Computed values

Within DFT-r2SCAN, Sr$_2$Ag$_3$Ga$_4$Al in P-4m2 is found to have a hyperbolic bandwidth of 0.00 eV and an absorptive part ε$_2$ of the interband dielectric function averaged from 800 to 2500 nm of 37. Within DFT-r2SCAN, HfTaNb6 in Amm2 is found to have a R(450 nm) of 51 %, a R(550 nm) of 49 %, a R(633 nm) of 59 % and a R(650 nm) of 62 %. V$_2$Rh$_5$Ga in Pbam was studied in DFT-r2SCAN, where its volume per atom equals 13.6 Å³/atom. tetragonal H5K3Mn in I4/mcm was studied in DFT-r2SCAN, where its rate of change of the band gap with pressure equals -23.9 meV/GPa, its calculated change in band gap per unit volumetric strain equals 0.39 eV, its calculated direct band gap deformation potential ∂E$_g$,dir/∂ln V equals 1.01 eV, its d(log moment)/d(log volume) equals 0.07 and its bulk modulus equals 16.4 GPa. Within DFT-r2SCAN, Ba$_2$PdPtGa$_6$ in R-3m is found to have a calculated band gap of 0.00 eV. Within DFT-r2SCAN, Zr6Co16Si7 in Fm-3m is found to have a n(Zr 4d) per atom summed over filled states of 3.1, a Zr 4d-band center vs. E$_F$ (occupied states) of -2.36 eV, a n(Co 3d) per atom summed over filled states of 7.9, a Co 3d-band center vs. E$_F$ (occupied states) of -2.13 eV, a n(Si 3p) per atom summed over filled states of 3.2 and a Si 3p-band center vs. E$_F$ (occupied states) of -4.17 eV. Within r²SCAN+rVV10, YSb$_3$ in Pmm2 is found to have an average Bader volume per Y atom of 17.2 Å³ and an average Bader volume per Sb atom of 34.4 Å³. Within DFT-r2SCAN, Zr2NiRh in P21/m is found to have a real part of the dielectric constant at a wavelength of 633 nm of -1.7 and an imaginary relative permittivity (2nk) at 633 nm of 24. monoclinic La2Se6Tl3U in C2/m was studied in r²SCAN+rVV10, where its electron effective mass m$_n$* (density of states) equals 2.7 m_e, its effective density of states at the conduction band edge at 300 K equals 1.1e+20 cm^-3, its energy offset of the next same-spin conduction band equals 0.03 eV, its effective mass of holes equals 18 m_e, its valence-band density-of-states effective mass equals 10 m_e and its effective density of states for holes at T = 300 K equals 8.5e+20 cm^-3. Sr$_2$CaSi$_6$ in P6/mmm was studied in DFT-r2SCAN, where its real part of the dielectric constant at a wavelength of 633 nm equals -9.0 and its imaginary relative permittivity (2nk) at 633 nm equals 4.2. Co$_2$ZnIn$_5$ in P4$_2$/m was studied in DFT-r2SCAN, where its Co–Zn nearest-neighbor distance equals 2.54 Å and its Co–In nearest-neighbor distance equals 2.55 Å. Within r²SCAN+rVV10, In4Se3S in Pmn21 is found to have an effective mass of electrons of 0.44 m_e. Within r²SCAN+U, Ba$_3$Ti$_2$VO$_9$ in C2/m is found to have an electron effective mass m$_n$* (density of states) of 2.2 m_e, an effective density of states at the conduction band edge at 300 K of 8.2e+19 cm^-3, an energy offset of the next same-spin conduction band of 0.06 eV, an effective mass of holes of 3.5 m_e, a valence-band density-of-states effective mass of 4.5 m_e and an effective density of states for holes at T = 300 K of 2.4e+20 cm^-3. HfTe in P4/nmm was studied in r²SCAN+rVV10 (remark: metallic, and in good metals electrons carry most of the heat), where its r²SCAN Wiedemann-Franz electronic thermal conductivity κ$_{el}$ at 300 K equals 8.5 W/mK, its Pugh's ratio B/G equals 1.45, its longitudinal sound velocity equals 3.18 km/s, its transverse sound velocity equals 1.91 km/s, its v$_m$ equals 2.11 km/s, its Debye temperature equals 215 K and its κ$_L$,min equals 0.46 W/mK. NaUVO5 in C2/c was studied in DFT-HSE06, where its size of the largest magnetic moment inside any uranium atomic sphere equals 0.93 μB and its size of the largest magnetic moment inside any vanadium atomic sphere equals 0.70 μB. Gd2S3-type Sc2O3 in Pnma was studied in DFT-r2SCAN, where its average Bader volume per Sc atom equals 8.2 Å³ and its average Bader volume per O atom equals 11.7 Å³.